rock-salt PbSe (Fm$\bar{3}$m, #225); r²SCAN; net spin moment: 0.00 Bohr magnetons per atom
CaCoCrWSe6 (P1); r²SCAN (remark: the magnetic order is undecided); net spin moment: 0.01 Bohr magnetons per atom